{"compound": "Rb2GeClIBr2", "space_group": "No. 71", "method": "r²SCAN", "direction-averaged hole mass mh (harmonic mean) [m₀]": 0.124}
{"compound": "W2Al", "space_group": "No. 164", "system": "(11-20) face, film thickness 11.1 Å", "method": "EAM (force field)", "surface energy per unit area [J m-2]": 1.74}
{"compound": "CoNi2CuAl4", "space_group": "No. 99", "system": "neutral missing nickel atom (v_Ni) (site 1 of 2), 32 atoms per supercell", "method": "GGA-PBEsol", "average outward movement of the atoms coordinating the defect site [Å]": -0.063, "largest host-atom relaxation distance [Å]": 0.090}
{"compound": "MgCd2Zn2O5", "space_group": "No. 8", "system": "gallium at the cadmium position (Ga_Cd) (site 1 of 2), 1 in every 10 substituted", "method": "r2SCAN+SOC", "theoretical widest DOS gap near the Fermi level EF [eV]": 0.865, "theoretical E_LUMO − E_HOMO [eV]": 0.000}
{"compound": "Ru2Co", "space_group": "No. 187", "system": "(11-20) face, film thickness 6.6 Å", "method": "GGA-PBEsol", "surface energy per unit area [J m-2]": 3.44}
{"compound": "CuBSe2", "space_group": "Pna21", "method": "HLE16", "me* [m₀]": 0.73}
{"compound": "Y2SSe2", "space_group": "No. 63", "system": "antimony at the sulfur position (Sb_S), 1 in every 6 substituted", "method": "r2SCAN+rVV10", "remark": "doubtful", "net μ_spin per cell [μB]": 0.333, "largest on-site spin moment [μB]": 0.117}
{"compound": "LiSbS2", "space_group": "No. 148", "system": "zinc at the lithium position (Zn_Li), 8.33% Zn substitution", "method": "r²SCAN", "unit cell dimension a [Å]": 14.05, "unit-cell parameter c [Å]": 9.329, "mean dopant–neighbour distance over the 6 closest atoms [Å]": 2.723, "relative variation of the volume per atom [%]": 0.086}
{"compound": "ordered InP0.4As0.6", "space_group": "No. 119", "system": "(100) face, film thickness 6.4 Å", "method": "LDA", "ionization energy [eV]": 5.20}
{"compound": "Mn2Au3Al", "space_group": "No. 99", "system": "(110) face, film thickness 4.8 Å", "method": "r²SCAN", "nearest-neighbor distance averaged over all atoms [Å]": 2.693, "film thickness (nucleus to nucleus) [Å]": 2.670, "closest atom–atom distance [Å]": 2.668}
{"compound": "diantimony trisulfide (Sb2S3)", "space_group": "No. 11", "system": "ultrathin sheet, 1L nanosheet", "method": "r2SCAN+rVV10", "cleavage energy Ecl [J m-2]": 0.39}
{"compound": "Ti2GaC MAX phase", "space_group": "P63/mmc", "system": "Sc substituting for Ti, 1 in 16", "method": "MS-PBEl", "electronic density of states near the Fermi level (within about 0.4 eV) [states/eV per atom]": 0.377}
{"compound": "ordered SnS0.5Te0.5", "space_group": "No. 26", "system": "selenium at the tellurium position (Se_Te), 1 in every 8 substituted", "method": "r²SCAN", "theoretical widest DOS gap near the Fermi level EF [eV]": 0.576, "theoretical E_LUMO − E_HOMO [eV]": 0.576}
{"compound": "Ti3Ta3Ge4", "space_group": "C2", "method": "BLYP", "electronic density of states near the Fermi level (within about 0.4 eV) [states/eV per atom]": 0.418}
{"compound": "ZrTiSnS6", "space_group": "R3", "system": "sheet, 1 layer", "method": "HISS", "CBM depth below vacuum [eV]": 5.85}
{"compound": "In2GaAl3Sb6", "space_group": "No. 115", "system": "neutral missing antimony atom (v_Sb) (site 3 of 3), 24-atom supercell, elemental reference states", "method": "AM05", "remark": "doubtful: it includes the strain energy of another functional's geometry", "defect formation enthalpy ΔHf [eV]": 2.79}
{"compound": "Hf2W4Mo2Si15As", "space_group": "No. 38", "method": "r2SCAN+rVV10", "electronic density of states near the Fermi level (within about 0.4 eV) [states/eV per atom]": 0.255}
{"compound": "PdAl3", "space_group": "Pnma", "system": "Ge substituting for Al (9-fold site), 1 in 24", "method": "GGA-PBEsol", "electronic density of states near the Fermi level (within about 0.4 eV) [states/eV per atom]": 0.271}
{"compound": "NaCd4P3", "space_group": "No. 166", "system": "(11-20) face, film thickness 8.6 Å", "method": "r²SCAN", "CBM depth below vacuum [eV]": 4.03}
{"compound": "n = 2 Ruddlesden–Popper Sr3Ti2O7", "system": "phosphorus at the titanium position (P_Ti), 1 in every 8 substituted", "method": "GGA-PBEsol", "remark": "doubtful: the cell isn't fully relaxed", "net μ_spin per cell [μB]": 0.495, "largest on-site spin moment [μB]": 0.071}
{"compound": "NaCd2InS4", "space_group": "No. 121", "system": "(100) face, film thickness 9.0 Å", "method": "HISS", "theoretical band-gap energy [eV]": 2.81}
{"compound": "Ti2GeO6", "space_group": "No. 136", "method": "rigid-ion Morse (force field)", "cell volume per atom [Å3/atom]": 10.1}
{"compound": "KAgOsCl6", "space_group": "No. 149", "system": "selenium at the chlorine position (Se_Cl), 1 in every 18 substituted", "method": "r2SCAN+rVV10", "net μ_spin per cell [μB]": 5, "largest on-site spin moment [μB]": 1.461}
{"compound": "Ga4NP3", "space_group": "No. 156", "system": "(11-20) face, film thickness 7.4 Å", "method": "GGA-PBEsol", "surface energy per unit area [J m-2]": 0.51}
{"compound": "Hf2Mo3Si4", "space_group": "P21/c", "method": "HSE", "electronic density of states near the Fermi level (within about 0.4 eV) [states/eV per atom]": 0.437}
{"compound": "ScAs3S6", "space_group": "P21/m", "system": "Si substituting for As (site 3 of 3), 1 in 12", "method": "r2SCAN+D3(BJ)", "unit cell dimension a [Å]": 10.87, "b [Å]": 3.506, "unit-cell parameter c [Å]": 11.58, "mean dopant–neighbour distance over the 5 closest atoms [Å]": 2.356, "relative variation of the volume per atom [%]": 0.402}
{"compound": "Fe3Ge", "space_group": "Pm-3m", "system": "(111) surface, 6.2 Å film", "method": "GGA-PBEsol", "nearest-neighbor distance averaged over all atoms [Å]": 2.499, "film thickness (nucleus to nucleus) [Å]": 4.525, "closest atom–atom distance [Å]": 2.486}
{"compound": "Cd4Hg2Se3Te3", "space_group": "No. 156", "system": "gold at the mercury position (Au_Hg) (next to 1 Se and 3 Te), 1 in every 6 substituted", "method": "optB88-vdW", "remark": "doubtful", "net μ_spin per cell [μB]": 0.201, "largest on-site spin moment [μB]": 0.032}
{"compound": "Sc5Bi4Se", "space_group": "No. 139", "system": "(001) face, film thickness 14.6 Å", "method": "HISS", "electronic density of states near the Fermi level (within about 0.2 eV) [states/eV per atom]": 0.190}
{"compound": "SrYGa4", "space_group": "No. 119", "system": "scandium at the strontium position (Sc_Sr), 1 in every 5 substituted", "method": "r²SCAN", "substitution energy E_sub [eV]": -0.04}
{"compound": "ordered Cd0.8Hg0.2Te", "space_group": "No. 119", "system": "(100) face, film thickness 6.9 Å", "method": "rev-vdW-DF2", "remark": "doubtful: it includes the strain energy of another functional's geometry", "surface energy per unit area [J m-2]": 0.32}
{"compound": "Pt8Te", "space_group": "No. 139", "method": "r²SCAN", "formation energy per atom [eV/atom]": 0.03}